Computed values

an O dangling bond (backed by two Al) with F in place of the O near the interface of amorphous Al2O3 on monolayer MoS2 (2.1 Å into the amorphous Al2O3 from interface 2) was studied in r²SCAN+rVV10 (remark: one site in one model; not checked against measurements), where its passivation reaction energy (negative if exothermic) exchanging atoms with F2 molecules and O2 molecules (Fermi level at mid-gap of monolayer MoS2) equals -2.75 eV. an O dangling bond (backed by two Hf) with F in place of the O near the interface of amorphous HfO2 on monolayer MoS2 (1.4 Å from interface 2 on the amorphous HfO$_{2}$ side) was studied in HSE06+D3(BJ) (remark: one site in one model; not checked against measurements), where its passivation reaction energy (negative if exothermic) exchanging atoms with F2 molecules and O2 molecules (Fermi level at mid-gap of monolayer MoS2) equals -2.88 eV.